Simulation summary

## monoclinic HfO2 [P21/c], W on Hf's site next to a vacancy of O, on the O site with 3 Hf neighbours at a mean 2.08 Å, net spin 3 μB at charge -1 and 2 μB at charge -2
DD-r2SCAN results
remark: the spin is unsure; such values missed their lab check
ΔE_rel at q = -1, initial geometry q = -2: 1.02 eV
S_HR in charge state -1, from the geometry of charge state -2: 33
effective phonon energy ħΩ in charge state -1, along the -1/-2 configuration coordinate: 25 meV
ΔE_rel at q = -2, initial geometry q = -1: 1.05 eV
S_HR in charge state -2, from the geometry of charge state -1: 30
effective phonon energy ħΩ in charge state -2, along the -1/-2 configuration coordinate: 29 meV